DFT results

orthorhombic ordered Cd₀.₅Hg₀.₅Se₀.₅Te₀.₅ [Pmm2, orthorhombic]; DFT-LDA; bulk modulus B: 51 GPa
B2 YZn; DFT (PBE); bulk modulus B: 60 GPa [experimental value: bulk modulus 62 GPa]
tetragonal Al₂HfMgO₆ [P4/mmm, tetragonal]; MACE-MPA-0 (machine-learned potential); bulk modulus B: 199 GPa
cubic I₆K₂Re [Fm3̄m, cubic]; PET-OMat-S (machine-learned potential) (remark: not the ground state); bulk modulus B: 11 GPa
trigonal Ge₄SiSn [P3m1, trigonal]; PET-OMat-S (machine-learned potential); bulk modulus B: 54 GPa
tetragonal Cu₂Mg₃O₅ [I4/mmm, tetragonal]; SevenNet-l3i5 (machine-learned potential); bulk modulus B: 163 GPa
trigonal SSeZr [P3m1, trigonal]; PBE+D3(BJ); bulk modulus B: 38 GPa
In4P2AsSb [Cm]; PET-OMAD-S (machine-learned potential); bulk modulus B: 54 GPa